Computed values

A Zn atom (neighbours O at 1.97, 1.98, 2.11 and 2.31 Å; H at 1.74 Å; nearest metal Ga at 2.78 Å; 1.74 Å from the defect) at an O vacancy holding one H (charge +1; as H on metal; the missing O was bonded to 1 In and 2 Zn; nearest metals Zn at 1.8 Å, In at 2.2 Å, Zn at 2.9 Å, Ga at 3.1 Å and Ga at 3.2 Å) in low-density amorphous structure of InGaZnO4 at 5.24 grams per cubic centimetre was studied in DFT-r2SCAN (remark: such values missed their lab check; a learned potential made the glass), where its quadrupole coupling C_Q of ⁶⁷Zn equals 20.1 MHz and its field-gradient asymmetry η equals 0.39.
the gas-phase reaction MgCl(NHMe) → MgCl + NHMe was studied in a collision-limit estimate on r2SCAN-D4//PBE0-D3(BJ) (remark: not checked against measurements), where its log10 of an upper bound on the high-pressure rate constant in s⁻¹ (200 °C) equals -12.9, its log10 of an upper bound on the high-pressure rate constant in s⁻¹ (300 °C) equals -7.6 and its log10 of an upper bound on the high-pressure rate constant in s⁻¹ (400 °C) equals -3.8.
gaseous Sn(SiH3)2 (name: bis(silyl)tin) was studied in binary-encounter-Bethe (BEB) theory on Hartree-Fock orbitals with an ωB97M-V threshold (remark: not checked against measurements), where its electron-impact ionization rate coefficient (Maxwellian electrons, kT = 2 eV) equals 1.1e-15 m³/s, its electron-impact ionization rate coefficient (Maxwellian electrons, kT = 3 eV) equals 6.3e-15 m³/s, its electron-impact ionization rate coefficient (Maxwellian electrons, kT = 5 eV) equals 3.1e-14 m³/s and its electron-impact ionization rate coefficient (Maxwellian electrons, kT = 10 eV) equals 1.3e-13 m³/s.
CH2C* → CHC* + H* on the Si-terminated C54-TiSi2(111) surface was studied in rev-vdW-DF2, where its C-H distance in the transition state (breaking bond) equals 1.64 Å, its magnitude of the transition state's imaginary frequency (rigid slab) equals 916 cm-1, its net Bader charge on the adsorbate in the transition state equals -2.17 e and its zero-point correction to the forward barrier equals -0.17 eV.
Within DFT-HSE06, polar orthorhombic (Pca21) ZrO2 with Lu on 12.5% of the cation sites and Ta on 12.5% of the cation sites (stress-free, one quasi-random Zr24Lu4Ta4O64 cell, single domain, axis 1 the long one and 3 along the polarization as counted from fluorite) (remark: not checked against measurements) is found to have a piezoelectric constant d33 of -1.9 pm/V, a piezoelectric constant d31 of -6.7 pm/V, a piezoelectric constant d32 of -2.1 pm/V, a piezoelectric constant d15 of -5.1 pm/V, a piezoelectric constant d24 of 7.4 pm/V and a piezoelectric constant d33,f of a clamped film (along c) of -4.06 pm/V.
Within DFT-HSE06, S on N's site in wurtzite AlN in P63mc is found to have a distance from the S atom to its nearest neighbour, Al (charge 0) of 2.22 Å and a displacement of the S atom from the lattice site (charge 0) of 0.11 Å.
Within rev-vdW-DF2 on r2SCAN+rVV10 geometries, one Cd atom on free-standing monolayer h-BN with a six-atom hole (one ring) (remark: the same calculation in r2SCAN+rVV10 missed its lab check) is found to have a binding energy (at its deepest site, against the free atom, positive if bound) of 1.91 eV and an energy relative to an adatom on the pristine sheet (at its deepest site) of -1.78 eV.
Within B2GP-PLYP-D3(BJ)//ωB97X-D3(BJ), the gas-phase dissociative electron attachment e⁻ + AsCl2(SH) → AsCl(SH) + Cl⁻ (remark: not checked against measurements) is found to have a thermochemical threshold energy at 0 K of -0.42 eV.